PdRu6Sn4 (P3m1, #156), at 6 GPa
functional: DFT-r2SCAN
electronic DOS in a window of about ±0.4 eV centered on the Fermi energy: 0.698 states/eV per atom
spin polarization near the Fermi level: -12.21 %
largest local magnetic moment (spin contribution): 1.433 Bohr magnetons

Mo2WPt6Cu3 (Cmmm), +2% biaxial strain in the (001) plane
functional: DFT-PBEsol
electronic DOS in a window of about ±0.4 eV centered on the Fermi energy: 0.546 states/eV per atom
E_strain: 10.28 meV per atom
mean in-plane stress (negative in compression): 5.311 GPa

CuO (Cmce, #64)
functional: DFT-r2SCAN
electronic DOS in a window of about ±0.4 eV centered on the Fermi energy: 0.615 states/eV per atom

Mn2Li5Ga (Pbam), on the lattice of Mn2Ag5Ga
functional: DFT-PBEsol
electronic DOS in a window of about ±0.4 eV centered on the Fermi energy: 0.641 states/eV per atom
largest local magnetic moment (spin contribution): 3.740 Bohr magnetons

Sc3Ti3FeBiSb (P-62m, #189)
functional: DFT-r2SCAN
electronic DOS in a window of about ±0.4 eV centered on the Fermi energy: 0.703 states/eV per atom
spin polarization near the Fermi level: 25.59 %
largest local magnetic moment (spin contribution): 2.243 Bohr magnetons
energy relative to the P-6 ordering: 0.206 meV per atom

FeIr4 (C2/m, #12)
functional: PBEsol+SOC
electronic DOS in a window of about ±0.4 eV centered on the Fermi energy: 0.979 states/eV per atom
largest local magnetic moment (spin contribution): 2.317 Bohr magnetons
magnitude of the largest atomic orbital magnetic moment: 0.095 Bohr magnetons

MgZr2Pt9 (P4/mmm, #123), +2% biaxial strain parallel to (110), zero out-of-plane strain
functional: HSEsol
electronic DOS in a window of about ±0.4 eV centered on the Fermi energy: 0.443 states/eV per atom
E_strain: 20.66 meV per atom
mean in-plane stress (negative in compression): 10.17 GPa

CTe2 (Ibam), at 6 GPa
functional: SG4
electronic DOS in a window of about ±0.4 eV centered on the Fermi energy: 0.383 states/eV per atom